First-principles data

| formula | space group | system | theory | remark | result |
|---|---|---|---|---|---|
| Au1 In2 Sb2 | P-3m1, No. 164 | at a pressure of 0.5 GPa | PBE | - | density 8.728 g/cc; mean nearest-neighbour (NN) spacing 3.152 Å; shortest bond length from Au to its first coordination sphere 2.852 Å; largest Au–ligand distance in the first coordination shell 2.859 Å; volume strain εV -1.058 % |
| C5 Hf2 Mo3 | R-3m, No. 166 | biaxial ε∥ = +3%, (0001) plane | PBEsol | - | out-of-plane strain ε⊥ for the (0001) orientation -3.318 % |
| Nb1 O4 Ru1 | Cmmm, No. 65 | - | PBEsol | - | largest Nb–ligand distance in the first coordination shell 2.014 Å |
| Ag1 Te2 Y1 | P-42_1m, No. 113 | [110] axis strained by +2%, remaining dimensions unchanged | PBEsol | doubtful | total (electronic + ionic) dielectric constant 19.6 |
| phosphorus pentaselenide (P2Se5) | Fdd2, No. 43 | - | PBEsol | - | density 3.848 g/cc; mean nearest-neighbour (NN) spacing 2.167 Å; unit-cell edge length a 10.12 Å; lattice parameter b 22.52 Å; length of lattice vector c 6.920 Å; mean first-shell distance at the Se site 2.256 Å |
| O6 Pb1 Sr1 Ti2 | P4mm, No. 99 | lattice parameters set to CaPbTi2O6 values | HSE06 | - | computed minimum vertical band gap 3.702 eV |
| ordered Hg0.5Zn0.5F2 | Cmmm, No. 65 | - | LDA | - | hole conductivity effective mass (directional harmonic mean) 2.343 m_e |
| ordered In0.5Al0.5N | P3m1, No. 156 | -1.5% strain applied along the [0001] axis | PBEsol | without LO-TO splitting | highest-frequency Γ mode without LO–TO splitting 719 cm-1 |